Calculated properties

compound; theory; remark; adatom–Cu bond length (shortest) at the most stable site [Å]; adatom height at the lowest-energy site, relative to the outermost atom of the clean surface [Å]; net atomic charge from Bader analysis at the most stable site [e]; abs(ms) of the adatom from Hirshfeld partitioning, lowest-energy adsorption site [Bohr magnetons]
single Ir atom adsorbed on Cu(110) at a biaxial strain of −1.5%; r²SCAN+rVV10; the adatom is metastable, as it's lower once it enters or rearranges the surface; 2.43; 1.17; -0.55; 0.00